First-principles data

NbAu3Te4 (P-43m), -2% (110) biaxial strain / PET-MAD-S 1.6+D3(BJ) (machine-learned potential) / energy relative to the unstrained cell: 5.000 meV/atom / mean in-plane stress, positive in tension: -1.447 GPa
CdAg2I4 (I-42m), +1.2% (100) biaxial strain / OFR2 / energy relative to the unstrained cell: 0.315 meV/atom / mean in-plane stress, positive in tension: 0.174 GPa
AlYF6 (Fm-3m), +3% (001) biaxial strain / DFT-LDA / energy relative to the unstrained cell: 22.34 meV/atom / mean in-plane stress, positive in tension: 7.337 GPa
Mg4SeTe3 (R3m), (0001) biaxial strain, ε_∥ = -2.4%, ε_⊥ = 0 / MACE-MPA-0 (machine-learned potential) / energy relative to the unstrained cell: 11.68 meV/atom / mean in-plane stress, positive in tension: -2.563 GPa